DFT results

An O atom (in ClH2NOV; bonded to V; accepting 2 H bonds from O) of the adsorbed product of the step O-VOCl2* + NH3 → O-VOCl(NH2)* + HCl (earlier: VOCl3 binds at O-H and loses Cl as HCl) on silanol-terminated SiO2 (α-cristobalite, (101) face) with 4.9 single ≡Si–OH sites per nm² (0.61 nm⁻² coverage) was studied in HSE06 ΔSCF on r2SCAN+rVV10 geometries (remark: not checked against measurements; the product may have lower forms), where its ΔBE(O 1s) vs. O bonded to V in VOCl3(g) equals -1.18 eV.

Within DFT-r2SCAN, a Zn atom (bonded to 4 O; 3.70 Å from the defect) at interstitial H (charge -1; as a hydroxyl; nearest metals Zn at 2.6 Å, In at 2.9 Å, In at 2.9 Å, Ga at 3.0 Å and In at 3.1 Å) in amorphous 3:1:1 indium-gallium-zinc oxide (remark: such values missed their lab check; a learned potential made the glass; it may ionize in a larger cell; metals trap two of the electrons, and in HSE06 such forms are almost never as stable as charge +1) is found to have a ⁶⁷Zn NQCC (C_Q) of 26.2 MHz and an EFG asymmetry parameter η of 0.69.

Within PBEsol on HSE06 geometries, a Si–O defect pair (Si_Hf–O_i) in ferroelectric orthorhombic hafnia (charge -1, spin 1/2, about C1 symmetry, nucleus: Hf with 7 O at 2.03 to 2.21 Å, 3.42 Å from the atom with the most spin) (remark: this charge is never the stable one; the electron may be partly the host's own; the isotropic part lacks core polarization) is found to have an isotropic hyperfine coupling constant of ¹⁷⁷Hf of -8.41 MHz and a dipolar ¹⁷⁷Hf hyperfine coupling constant T (A∥ = a_iso + 2T) of 1.47 MHz.

Within DFT-r2SCAN, diffusion of interstitial Br in sphalerite (zinc sulphide) (path: the lowest for long-range travel, charge +1) (remark: not checked against measurements) is found to have a diffusion barrier of 0.85 eV, a migration volume ΔVm = ∂Em/∂P of -1.6 Å3, a dE_m/dε for in-plane biaxial strain, (001) plane (ε > 0 in tension, min. over orientations) of -27 meV/%, a maximum ∂Em/∂ε_biax over orientations, (001) plane, tensile strain positive of 73 meV/%, a lowest (signed) strain coefficient of the migration energy among orientations, under uniaxial tension along [110] of -17 meV/% and a max. dE_m/dε over orientations (uniaxial stress ∥ [110], tensile ε > 0) of 43 meV/%.

Within PBE0-D3(BJ) on r2SCAN+rVV10 geometries, one N2 molecule in MgAl2O4 in non-crystalline form (at one cell's bottleneck, in a ring of 3 Al, 3 Mg and 6 O atoms, centred 1.55 Å from the nearest atom of the undisturbed glass, closest contact N to Mg 2.11 Å) (remark: not checked against measurements; a learned potential made the glass; bonds of the glass change; a lower path may be missing) is found to have an activation energy for permeation, from the gas phase to the top of the easiest path through the glass of 3.92 eV and an energy barrier for diffusion along the easiest path through the glass (highest point minus lowest-energy site) of 2.90 eV.

The reaction N-H* + GaCl3 → N-GaCl2* + HCl (first ligand exchange) on GaN(10-10), with one NH2 on each top Ga and one H on each top N (0.99 nm² cell) was studied in transition-state theory on r2SCAN+rVV10 (remark: this method missed its lab check on barriers; the products lie above the transition state), where its log10 surface reaction rate constant (s⁻¹, from the adsorbed state, 100 °C) equals 2.5, its log10 surface reaction rate constant (s⁻¹, from the adsorbed state, 200 °C) equals 4.5, its log10 surface reaction rate constant (s⁻¹, from the adsorbed state, 300 °C) equals 5.9 and its log10 surface reaction rate constant (s⁻¹, from the adsorbed state, 400 °C) equals 6.8.

Within DFT-PBEsol, a free-standing 2.94 nm thick (100) film of Co (Fm-3m) (17 atomic layers) (remark: a lower magnetic state may have been missed) is found to have a density of states at the Fermi level of 1.16 states/(eV atom).

Within PBEsol ΔSCF on r2SCAN geometries, an added O atom (bonded to 3 W at 2.07 to 2.19 Å and 2 Hf at 2.28 to 2.78 Å; 1.3 Å outside the electrode's outer plane) at interstitial O (1.3 Å outside the electrode's outer plane) in a stack of W(110)/m-HfO2(010)/W(110) MIM structure with 5.6 added oxygen atoms per nm² (remark: atoms' shifts narrowly missed their lab check; one small model of the interface; the oxide's binding energies are probably too high) is found to have an O 1s BE (vs. EF, calibrated to one measured line) of 531.37 eV.